{"formula": "Ca11Fe2N10", "sg": "Cm", "xc": "r²SCAN", "atomic volume [Å3/atom]": 17.4}